Computed values

With transition-state theory on r²SCAN+rVV10, we obtain for the etch step (*Ge)2(*GeF)GeF + H2O(g) + H2O(g) → (*Ge)2(*GeF)Ge(OH) + HF(g) + H2O(g) (H2O replacing F, with a second H2O as the proton's relay) on Ge(100)-(2×1), with one F on each dimer atom (1.28 nm² cell) (remark: this method missed its lab check on barriers; the products lie above the transition state) a log10 of the rate constant of crossing the barrier in s⁻¹ (from the adsorbed state, 25 °C) of 7.6, a log10 of the rate constant of crossing the barrier in s⁻¹ (from the adsorbed state, 250 °C) of 9.4 and a log10 of the rate constant of crossing the barrier in s⁻¹ (from the adsorbed state, 600 °C) of 10.2.

With transition-state theory on r²SCAN+rVV10, we obtain for the reaction N-H* + N-Ta(NMe2)4* → (N)2Ta(NMe2)3* + HNMe2 (later ligand exchange; following N-H* + Ta(NMe2)5 → N-Ta(NMe2)4* + HNMe2; the grafted Ta is bonded to one NH of the surface) on β-Si3N4(0001) with NH2 at 6.0 × 10¹⁴ cm⁻² and NH at 6.0 × 10¹⁴ cm⁻² (A_cell = 1.50 nm²) (remark: this method missed its lab check on barriers; may be largely strain) a log10 of the rate constant of crossing the barrier in s⁻¹ (100 °C) of -5.3, a log10 of the rate constant of crossing the barrier in s⁻¹ (200 °C) of -1.5, a log10 of the rate constant of crossing the barrier in s⁻¹ (300 °C) of 1.0 and a log10 of the rate constant of crossing the barrier in s⁻¹ (400 °C) of 2.8.

Calculations on the reaction SH* → S* + H* (decomposition of an adsorbed fragment; the group's H moves to a surface P atom that is three or more bonds from its site, and its S atom bonds to a surface In atom that is two bonds from its site) at two bonded surface atoms (In-SH and P-H) on otherwise clean InP(110) (1.47 nm² cell) with transition-state theory on RPBE//r²SCAN+rVV10 (remark: r2SCAN+rVV10 missed its lab check on barriers) yield a log10 of the rate constant of crossing the barrier in s⁻¹ (from the start of the path, 400 °C) of 7.7, a log10 of the rate constant of crossing the barrier in s⁻¹ (from the start of the path, 550 °C) of 8.4 and a log10 of the rate constant of crossing the barrier in s⁻¹ (from the start of the path, 700 °C) of 8.9.

Calculations on the reaction H* + H* → H2(g) (recombinative desorption) at two bonded surface atoms (Ga-H and P-H) on otherwise clean GaAs(110) surface (in-plane supercell area 1.35 nm²) with transition-state theory on ωB97M-V//r²SCAN+rVV10 (remark: r2SCAN+rVV10 missed its lab check on barriers; a higher saddle may lie on the way) yield a log10 of the rate constant of crossing the barrier in s⁻¹ (400 °C) of -0.9, a log10 of the rate constant of crossing the barrier in s⁻¹ (550 °C) of 1.7 and a log10 of the rate constant of crossing the barrier in s⁻¹ (700 °C) of 3.5.